First-principles data

With r2SCAN+rVV10, we obtain for a surface Ru atom (bonded to H, 6 Al and 4 Ru, and to Si of the adsorbate; 0.1 Å above the adsorbate-free surface's top heavy atom; one of 2 alike) beside reacted SiH3 (split into SiH (on Ru) and 2 × H (on Ru)) on clean RuAl(110) (areal coverage of 1.00 per square nanometer) (remark: other products may be lower) a Ru-H bond distance of 1.76 Å, a smallest bond length d(Ru–Al) of 2.58 Å, a largest bond length d(Ru–Al) of 2.67 Å, a shortest Ru–Ru bond of 2.95 Å, a longest Ru–Ru bond of 3.04 Å and a surface–adsorbate Ru–Si bond length of 2.27 Å. With r2SCAN+rVV10, we obtain for a surface Ru atom (bonded to H and 9 Ru, and to Si of the adsorbate; 0.1 Å above the adsorbate-free surface's top heavy atom; one of 2 alike) beside reacted SiH2(NEt2)2 (split into C8H20N2Si (on Ru) and 2 × H (on Ru)) on uncovered (0001) face of ruthenium (areal coverage of 0.63 per square nanometer) (remark: other products may be lower) a Ru-H bond distance of 1.81 Å, a shortest Ru–Ru bond of 2.63 Å, a longest Ru–Ru bond of 2.77 Å and a surface–adsorbate Ru–Si bond length of 2.36 Å.